Computed values

PBE0 run on Al2PAs (P-4m2, No. 115), +4.5% shear strain between [100] and [001] finished: calculated minimum direct band gap = 2.761 eV
PBE run on Cu2YBaO5 (P4/mmm, No. 123), -0.75% biaxial strain in the (001) plane (remark: doubtful) finished: E_strain = 1.598 meV/atom
PET-OMat-S (machine-learned potential) run on Si3Sb4 (I-43d, No. 220) finished: modulus of rigidity (Hill average) = 14.98 GPa, VRH Young's modulus = 39.72 GPa, c11 = 47.70 GPa, c12 = 33.31 GPa, c44 = 24.35 GPa
PET-MAD-S 1.6 (machine-learned potential) run on BiLi3O4 (Pmn21, No. 31) finished: bulk elastic modulus = 66 GPa